DFT results

Crystal	Symmetry	Method	Remark	Energy of mixing from SrTiO3 and SrSnO3 in the Pm-3m structure [meV/atom]
SnTiSr<sub>2</sub>O<sub>6</sub>	Fm-3m, #225	HSE06	doubtful: the cell and its end members may not have kept one structure	-1.480